DFT results

## CH₃CH(CH₃)OH on the silicon-terminated (021) surface of C49-phase TiSi₂ (lattice parameters a < c < b)
rev-vdW-DF2 results
remark: this method missed its lab check on binding energies
harmonic Gibbs free energy of adsorption at 10 Pa and 200 °C: 0.58 eV
harmonic Gibbs free energy of adsorption at 10 Pa and 300 °C: 0.83 eV
harmonic Gibbs free energy of adsorption at 10 Pa and 400 °C: 1.07 eV